Computed values

[rev-vdW-DF2] a bilayer of MoSSe (Se-Mo-S from the bottom) on MoSSe (S-Mo-Se from the bottom) sliding from AbA BcB to AbA CaC stacking, under a vertical pressure of 2 GPa, sites lettered from the bottom, anions in capitals (remark: the same calculation in r2SCAN+rVV10 missed its lab check; sensitive to the choice of valence shells): shear DW width (FK model) = 2.95 nm
[optB86b-vdW] bilayer of WSiGeN4 (N-Si-N-W-N-Ge-N from the bottom) on WSiGeN4 (N-Ge-N-W-N-Si-N from the bottom) sliding from AbBcBbA BcCaCcB to AbBcBbA CaAbAaC stacking, stacking written from the bottom layer up, anion sites capitalized (remark: the same calculation in r2SCAN+rVV10 missed its lab check): shear DW width (FK model) = 6.76 nm